Computed values

SCAN+rVV10 run on SrCa2Te3 (space group Immm), (010) surface, 16.1 Å film finished: electron affinity (EA) = 2.70 eV
HISS run on Mg2Cd3SSe4 (space group #160), (11-20) surface plane, 6.3 Å film finished: electron affinity (EA) = 3.46 eV
rVV10 run on Tl2HfSe3 (space group #11), two-dimensional crystal, 1 layer finished: electron affinity (EA) = 3.27 eV
MS0 run on Mo3S5Te, two-dimensional crystal (remark: doubtful) finished: electron affinity (EA) = 3.66 eV
r²SCAN+SOC run on YTaO4 (space group #31), (110) surface plane, 9.7 Å film (remark: doubtful: the cells may differ in a second way, such as a distortion that only some of them made, so their differences needn't come from the stated change) finished: electron affinity (EA) = 2.36 eV
HISS run on MgSiO3 post-perovskite (space group #63), (110) surface plane, 7.7 Å film finished: electron affinity (EA) = 2.29 eV
HISS run on KNa2Sb (space group Fm-3m), (110) surface, 13.6 Å film finished: electron affinity (EA) = 2.41 eV; vs measured: KNa2Sb (cubic, Fm-3m): electron affinity 1 eV (p-type photocathode)
hybrid DFT (HSE06) run on Ba2Sr2P2O (space group #139), (100) surface plane, 9.6 Å film finished: electron affinity (EA) = 1.35 eV
DFT (r2SCAN) run on Na2TlPS4 (space group I-42m), (100) surface, 3.5 Å film finished: electron affinity (EA) = 3.54 eV
r²SCAN+rVV10 run on zinc-blende CdSe, (110) surface plane, 10.8 Å film finished: electron affinity (EA) = 4.35 eV; vs measured: CdSe (P63mc): electron affinity 4.95 eV (approximate value)
MGGAC run on NaLi4NBr2 (space group #166), (11-20) surface plane, 7.6 Å film finished: electron affinity (EA) = 1.36 eV
r²SCAN+D3(BJ) run on HfSeTe (space group #164), two-dimensional crystal, 2 layers finished: electron affinity (EA) = 4.77 eV
DFT-PBEsol run on Bi2Se3 (space group #11), (100) surface plane, 7.2 Å film finished: electron affinity (EA) = 4.56 eV
r²SCAN+D3(BJ) run on Sr5CaO6 (space group C2/m), (010) surface, 16.1 Å film finished: electron affinity (EA) = 0.92 eV
PBEsol+D3 run on LiCN4H2O (space group #2), two-dimensional crystal, 2 layers finished: electron affinity (EA) = 1.23 eV
HLE16 run on TlNbOF4 (space group C2), (100) surface, 13.9 Å film finished: electron affinity (EA) = 6.50 eV
r²SCAN+D3(BJ)-ATM run on Ac2SiBr2 (space group P-3m1), sheet, 1 layer finished: electron affinity (EA) = 4.02 eV
TPSS run on SnFBr (space group #11), two-dimensional crystal, 2 layers finished: electron affinity (EA) = 2.06 eV
DFT-PBEsol run on Rb2AuCl (space group R-3m), (10-10) surface, 8.1 Å film finished: electron affinity (EA) = 2.27 eV
MVS run on Ba2CaSeO6 (space group #225), (110) surface plane, 11.5 Å film finished: electron affinity (EA) = 2.27 eV
DFT (LDA) run on BaAl2Te4 (space group #125), (100) surface plane, 12.7 Å film finished: electron affinity (EA) = 3.86 eV
HISS run on NaScS2 (space group R-3m), (11-20) surface, 3.7 Å film finished: electron affinity (EA) = 2.48 eV
DFT (LDA) run on Ge2ZrF8 (space group #12), two-dimensional crystal, 2 layers finished: electron affinity (EA) = 2.86 eV
DFT-PBEsol run on MgGa2SiN4 (space group #121), (100) surface plane, 9.1 Å film finished: electron affinity (EA) = 5.84 eV
BEEF-vdW run on Rb2PoCl6 (space group #87), (101) surface plane, 11.9 Å film finished: electron affinity (EA) = 3.55 eV
vdW-DF2 run on YHBrI, neutral Va(Br) defect in a sheet, 36-atom cell (remark: doubtful) finished: electron affinity (EA) = 3.83 eV
BEEF-vdW run on Cu2CdGeSSe3 (space group #8), (010) surface plane, 12.0 Å film finished: electron affinity (EA) = 4.89 eV
HSE06+D3 run on Bi2SSe2 (space group #160), two-dimensional crystal, 2 layers (remark: doubtful) finished: electron affinity (EA) = 5.53 eV
DFT-PBEsol run on Rb2CaSn2Se4 (space group #12), (010) surface plane, 8.3 Å film finished: electron affinity (EA) = 3.12 eV
TASK run on Ta2RuNiSn2 (space group #122), (110) surface plane, 4.3 Å film finished: electron affinity (EA) = 3.81 eV
DFT (r2SCAN) run on CuAl2Se3I (space group #8), (010) surface plane, 5.8 Å film finished: electron affinity (EA) = 4.59 eV
r²SCAN+rVV10 run on LiC2HO2 (space group P-1), (010) surface, 14.1 Å film finished: electron affinity (EA) = 3.21 eV